First-principles data

* RhAl(110)/wz-AlN(0001)/RhAl(110) stack in short circuit, 8 cation planes thick, CsCl-type RhAl strained to fit the film, abrupt single-domain model, polarized from bottom to top, with one N moved from the film's outermost layer into the electrode at the bottom interface, one per 83 Å², neutral cell, planes counted from the interface that the polarization points away from: r2SCAN+rVV10 (remark: not checked against measurements; the electrode is strained by up to 6.4%; an electrode reconstructed) out-of-plane polar cation–anion displacement δ_z in cation plane 7 0.59 Å, out-of-plane polar cation–anion displacement δ_z in cation plane 8 0.62 Å
* BCl3 on GaN(0001) where there are three Cl to every four outermost Ga atoms, intact molecule, surface coverage 0.95 nm^-2: r2SCAN+rVV10 (remark: not checked against measurements; distant slab atoms move, so it may depend on the cell's size; the slab has an unscreened polarization field) ΔE_ads (negative means binding) -0.31 eV
* inward diffusion of P at the Al/Ir-terminated IrAl(110) surface, 2.0 P atoms/nm², from its most stable site on the surface to that 2.15 to 4.3 Å deep: r2SCAN+rVV10 on rescaled rev-vdW-DF2 geometries (remark: not checked against measurements; a whole plane shifted sideways, so it may depend on the slab's size; a lower route may have been missed; the saddle leads to a state with a displaced host atom) overall activation energy (no ZPE) 6.77 eV
* O vacancy with 2 F atoms added near the interface between orthorhombic HfO2(100) and amorphous SiO2, within orthorhombic-phase HfO2 at a distance of 0.7 Å from interface 1: HISS (remark: one site in one model; not checked against measurements) binding energy (positive if bound) relative to 2 free F atoms (Fermi level at the CBM of orthorhombic HfO2) 12.48 eV
* diamond-cubic Ge (Fd-3m), Sb on Ge's site next to interstitial O, at the measured lattice, charge +1, C1 symmetry: HSE average O–Ge bond length (2 bonds of the defect O, 64-site supercell, single k-point) 1.766 Å
* palladium cluster (n = 4) on a monolayer MoSe2 support, lowest-energy geometry found, no chemical reaction with the support: r2SCAN+rVV10 (remark: this method missed its lab check; this method wrongly makes the bulk metal magnetic) ΔE per atom relative to bulk metal 1.71 eV
* amorphous Ga-Zn oxide (Ga:Zn = 1:1), O atom (bonded to 2 Ga and 1 Zn at 1.81 to 1.95 Å) (the higher in coupling of 2 such), defect-free, quenched sample 4: LAK on r2SCAN geometries (remark: such values missed their lab check; a learned potential made the glass) NQCC C_Q for ¹⁷O 4.90 MHz
* hydroxylated m-HfO2(-111) slab with 2.3 singly coordinated and 2.3 bridge-bonded OH groups per nm² of surface, surface O atom (bonded to 3 Hf, and to Co of the adsorbate; 1.3 Å below the adsorbate-free surface's top heavy atom) beside the adsorbed product of the step O-H* + CoCp2 → O-Co(C5H5)* + CpH, adsorbate coverage of 0.76 per nm²: HSE06 ΔSCF on r2SCAN+rVV10 geometries (remark: its lab check passed, but had no case like this; the product may have lower forms; less sure, as electrons probably drifted into a level that the hole pulls down) E_B(O 1s) (adsorbate-free surface E_vac = 0, calibrated to one experimental line) 535.23 eV, O 1s binding energy shift relative to the substrate peak 0.04 eV
* hydrogen interstitial (H_i) in a-In-Sn-Zn-O with In:Sn:Zn = 1:1:1, 150-atom model no. 1: DD-PBE0 + transition-state theory with r2SCAN prefactors (remark: a learned potential made the glass; the activation energy is too high, to judge by measurements on In-Ga-Zn oxides) common logarithm of the defect's diffusion coefficient in cm² s⁻¹, charge state +1, 100 °C -21.7, common logarithm of the defect's diffusion coefficient in cm² s⁻¹, charge state +1, 200 °C -17.4, common logarithm of the defect's diffusion coefficient in cm² s⁻¹, charge state +1, 300 °C -14.7, common logarithm of the defect's diffusion coefficient in cm² s⁻¹, charge state +1, 400 °C -12.8
* a-InZnO (In:Zn = 2:1), In atom (bonded to 5 O at 2.04 to 2.29 Å), defect-free, melt-quenched sample 8: LAK on r2SCAN geometries (remark: such values missed their lab check, which had only other elements; a learned potential made the glass) ¹¹⁵In quadrupolar coupling constant C_Q -300 MHz
* tetragonal (P42/nmc) ZrO2 with La on 6.25% of the cation sites and W on 3.12% of the cation sites, stress-free, one quasi-random Zr29La2WO64 cell: HSE06 on r2SCAN+rVV10 geometries (remark: the same calculation in r2SCAN+rVV10 missed its lab check) energy relative to the polar o-phase (Pca2_1) -5.0 meV per formula unit
* zircon-type ZrSiO4, Si-site P, net spin moment: 1 μB for charge -2, 0 μB for charge -3, metastable defect configuration for charge -2: HISS (remark: it has rearranged away from the named sites; one charge is never the lowest (negative U); such values missed their lab check) vertical electron photoionization energy of the defect in charge state -3 3.28 eV, classical (Franck-Condon) emission energy for radiative hole capture at charge -3 4.14 eV
* sphalerite-type cadmium telluride, Cd-site Sb: HSE FWHM at 300 K of the luminescence from hole capture by a centre of charge 0 0.42 eV
* Co(CH2CHCH2)(CO)3* ⟶ Co(CO)3* + CH2CHCH2* on Co/Si-terminated CoSi(100) with a CH3 areal density of 5.1 per nm², 1.56 nm² surface supercell: rev-vdW-DF2 (remark: this method missed its lab check on clean surfaces' barriers; the barrier may be too high, as the path starts above the reactants' lowest state) forward barrier E_a,fwd, referenced to the adsorbed reactant 1.70 eV, TS energy vs. gas-phase reactant 0.48 eV, E_TS(covered) − E_TS(clean), both relative to the gas phase 1.32 eV
* amorphous InGaZnO4 (cooled at 270 K/ps), O atom (neighbours Zn at 1.90 Å (which has 4 O), Zn at 1.95 Å (4 O), In at 2.09 Å (5 O), Zn at 2.09 Å (5 O); 3.29 Å from the defect) at an O vacancy (charge 0; the missing O was bonded to 1 In, 1 Ga and 1 Zn; nearest metals Ga at 1.6 Å, In at 2.4 Å, Zn at 2.5 Å, Zn at 2.8 Å and In at 3.0 Å): r2SCAN with half a core hole (remark: such values missed their lab check; a learned potential made the glass; it may ionize in a larger cell) O K-edge XAS onset shift vs. the same atom in the defect-free structure -0.64 eV, shift of the intensity-weighted mean energy of the O K-edge absorption vs. the same atom with the defect absent -0.01 eV
* B-Nb2O5 (C2/c), Sr on Nb's site: DD-RSH-CAM ε(-1/-3) − E_v 2.45 eV, E_c − ε(-1/-3) 2.36 eV
* amorphous SiO2 surface carrying 4.1 × 10¹⁴ OH/cm², band of the Mo-O stretch of O bonded to Mo (one mode per cell) at the reacting site before the step O-H* + O-MoOCl3* → (O)2MoOCl2* + HCl (earlier: MoOCl4 binds at O-H and loses Cl as HCl), 1.5 nm² supercell: GGA-PBEsol (remark: not checked against measurements; one small patch, and a learned potential made the glass) infrared intensity I_⊥ (per cell, field perpendicular to the surface plane) 0.3 km/mol
* the gas-phase dissociative electron attachment e⁻ + VEt3(OH) → VEt3⁻ (rearranged) + OH: ωB97M-V//ωB97X-D3(BJ) (remark: not checked against measurements) 0 K thermochemical limit for the reaction 3.39 eV
* reaction PH* → H* + P* on Al/Cu-terminated η2-CuAl(001) (axes b < c < a): r2SCAN+rVV10//rev-vdW-DF2 (remark: the same calculation in rev-vdW-DF2 missed its lab check) forward barrier E_a,fwd, referenced to the adsorbed reactant 0.49 eV
* SiFN(CH3)2(ads) on the mixed Ni–Si termination of NiSi(010) (unit cell edges b < a < c): optB88-vdW//rev-vdW-DF2 (remark: the same calculation in rev-vdW-DF2 missed its lab check) formation energy relative to CH4(g), NH3(g), SiH4(g), HF(g) and H2(g) -1.59 eV
* rhombohedral lanthanum aluminate, La-site Rh: r2SCAN with HSE06 band edges (remark: a further charge may be stable) highest thermodynamically stable charge state 2 e
* ordered Hf0.5Zr0.5O2 (Pc), Hf-site Al paired with Zr-site Al, polar orthorhombic phase, Hf and Zr in alternate (001) planes, charge -1, spin 1/2, about C1 symmetry, nucleus: O with 1 Al at 1.95 Å, 1 Hf at 2.04 Å and 1 Zr at 2.17 Å, 2.46 Å from the atom with the most spin: HSE (remark: this charge is never the stable one) ¹⁷O hyperfine coupling (A_xx + A_yy + A_zz)/3 -19.4 MHz, anisotropic ¹⁷O hyperfine coupling constant b (A∥ = a + 2b) -16.6 MHz, quadrupolar coupling constant χ of oxygen-17 -1.25 MHz, asymmetry parameter η 0.38, local spin population from Voronoi analysis 0.096 electrons, s-orbital spin population in the atom's PAW sphere 0.003 electrons
* wurtzite beryllium oxide (P6_3mc), Be-site Bi: r2SCAN with HSE06 band edges (remark: spin-orbit coupling matters here, and is left out; the host's gap may be too narrow) ε(+1/0) − E_v 6.40 eV, E_c − ε(+1/0) 3.17 eV, ε(0/-1) − E_v 7.00 eV, E_c − ε(0/-1) 2.56 eV, ε(-1/-2) − E_v 7.77 eV, E_c − ε(-1/-2) 1.80 eV
* bulk CoCl2 crystal (R-3m), etch reaction CoCl2(s) + 2 HNMe2(g) → Co(NMe2)2(g) + 2 HCl(g): r2SCAN+rVV10 overall reaction energy per atom removed 4.33 eV